Q: What does r2SCAN shifted to the HSE06 gap give for CaAlAsO [P63mc]?
A: The RI (long-wavelength limit) is 2.42, the optical permittivity ε_opt is 5.83, the n(589 nm) is 2.56, the long-wavelength refractive-index anisotropy is 0.280, the optical birefringence at 589 nm is 0.363 and the Abbe number Vd is 13.